First-principles data

compound  symmetry  theory  remark  bulk modulus B$_{0}$ [GPa]  experimental value
Bi$_{2}$STe$_{2}$  C2/m  SevenNet-l3i5+D3(BJ) (machine-learned potential)  -  34  -
NiSnSb  R-3m  MACE-MPA-0 (machine-learned potential)  -  84  -
Al$_{4}$AsBiP$_{2}$  I$\bar{4}$  PET-MAD-S 1.6 (machine-learned potential)  -  65  -
AgScSeSrTe$_{2}$  Cmcm  PET-OMAD-S+D3(BJ) (machine-learned potential)  -  53  -
NaPb4B3N6  Im-3m  r2SCAN  -  82  -
Hf2PdCu2  P4/mbm  PBEsol  -  161  -
ordered Ti$_{3}$Te$_{0.5}$Se$_{0.5}$  Pm$\bar{3}$  PET-OMat-S (machine-learned potential)  -  101  -
MgZnLa2Sn2  Immm  PBEsol  doubtful: it relaxed to a cell whose proportions differ from the given one's by over 8%  58  -
LaYZn2In2  P-3m1, no. 164  PET-MAD-S 1.6 (machine-learned potential)  -  65  -
RbSrCl3  Pnma, no. 62  PBEsol  -  21  -
Fe$_{11}$MnNi$_{2}$Pd$_{2}$Pt$_{4}$  I4mm  PET-OMat-S (machine-learned potential)  -  154  -
HgZn4S2Te3  Cm  PBEsol  -  56  -
tungstenite (tungsten disulphide)  P6$_{3}$/mmc  rVV10  -  60  bulk modulus 61 GPa
TiPt$_{2}$Ga intermetallic  P6$_{3}$/mmc  PBEsol  -  203  -
Ta2V6Pd  Immm  PET-OMat-S (machine-learned potential)  -  178  -
Cd$_{3}$Se$_{4}$TeZn$_{2}$  Cm  r2SCAN  -  53  -
Cu$_{2}$Co$_{8}$Ni intermetallic  C2/m  EAM (force field)  -  169  -
iridium nickel boride Ir$_{3}$NiB$_{3}$  R$\bar{3}$  PBEsol  -  269  -
ordered InP$_{0.2}$As$_{0.8}$  Imm2  SevenNet-0 (machine-learned potential)  -  44  -
Fe6Co  R-3m  MEAM (force field)  -  187  -
copper silver hafnium phosphide Cu$_{3}$AgHf$_{2}$P$_{4}$  Cm  PET-OMat-S (machine-learned potential)  -  123  -
Pd$_{3}$Se$_{2}$Te$_{2}$  Cm  r2SCAN  -  80  -
Y2Rh3Cu  R-3m  HSE06  -  144  -
Na3SbO4  P4122  SevenNet-0 (machine-learned potential)  -  66  -
Zn2Cd2S3Se  Pmm2  r2SCAN  -  66  -
Nb$_{2}$V$_{3}$W$_{3}$ intermetallic  Cmmm  r2SCAN  -  228  -
Cu$_{4}$FeS$_{3}$Se  Cm  MACE-MPA-0 (machine-learned potential)  -  62  -
Np2TaRh9  P-3m1  MACE-MPA-0 (machine-learned potential)  -  224  -
V$_{3}$Cr$_{4}$ intermetallic  R3m  PBEsol  -  245  -
TiNi2Al5  I4/mmm  PBEsol  -  132  -
NaCl-type cobalt monocarbide  -  HSE06  -  344  -
Cl$_{2}$Cs$_{2}$F$_{4}$Pt  I4/mmm  SevenNet-0 (machine-learned potential)  -  12  -